InBi₄Te₇ in No. 164 was studied in rVV10, where its bulk modulus K equals 35 GPa.
Y₆AsSb₅ in No. 12 was studied in MACE-MPA-0 (machine-learned potential), where its bulk modulus K equals 60 GPa.
Within SevenNet-0 (machine-learned potential), Sc6Ru4CuAu in I4/mmm is found to have a bulk modulus K of 133 GPa.
Within rVV10, Cr₂PdTe₆ in No. 162 is found to have a bulk modulus K of 41 GPa.
Within GGA-PBEsol, SrZnO2 in Pna21 is found to have a bulk modulus K of 89 GPa.
Within Stillinger-Weber (force field), ordered Cd₀.₄Hg₀.₂Zn₀.₄S in No. 8 is found to have a bulk modulus K of 73 GPa.
Within Stillinger-Weber (force field), Cd2Zn3STe4 in R3m is found to have a bulk modulus K of 52 GPa.
Sc₂Co₂Si in No. 71 was studied in MACE-MPA-0 (machine-learned potential), where its bulk modulus K equals 115 GPa.
Within Stillinger-Weber (force field), CdHg4S5 in Cm is found to have a bulk modulus K of 67 GPa.
LuH₂Br in No. 166 was studied in rVV10, where its bulk modulus K equals 43 GPa.
AgAlSiTe4 in I-4 was studied in r²SCAN, where its bulk modulus K equals 32 GPa.
RbBrF in I4/mmm was studied in SevenNet-l3i5 (machine-learned potential), where its bulk modulus K equals 18 GPa.
Within PET-OMat-S (machine-learned potential), CsRbH2Br2Cl2 in C2 is found to have a bulk modulus K of 9 GPa.
Within PET-OMat-S (machine-learned potential), Co₃NiCu₃ in No. 107 is found to have a bulk modulus K of 168 GPa.
Within SevenNet-0 (machine-learned potential), Zr₄RhGe in No. 97 is found to have a bulk modulus K of 125 GPa.
Within PET-MAD-S 1.6 (machine-learned potential), ordered PbS₀.₂Se₀.₄Te₀.₄ in No. 12 is found to have a bulk modulus K of 45 GPa.
Within GGA-PBEsol, Sc4Ni4GaSi3 in P2/m is found to have a bulk modulus K of 145 GPa.
Within GGA-PBEsol, LaYAgCu in P4mm is found to have a bulk modulus K of 67 GPa.
Within PET-OMat-S+D3(BJ) (machine-learned potential), Bi5SbSe2Te7 in Cm is found to have a bulk modulus K of 40 GPa.
La₃MnInS₇ in No. 173 was studied in GGA-PBEsol (remark: not the ground state), where its bulk modulus K equals 54 GPa.
Within PET-MAD-S 1.6 (machine-learned potential), In₆GaN₇ in No. 148 is found to have a bulk modulus K of 190 GPa.
Ba₅SrZrO₈ in No. 71 was studied in r²SCAN, where its bulk modulus K equals 82 GPa.
Within PET-OMat-S (machine-learned potential), LaRuIrB₂ in No. 119 is found to have a bulk modulus K of 126 GPa.
Within GGA-PBEsol, ScPd6Sn2 in P-62m is found to have a bulk modulus K of 150 GPa.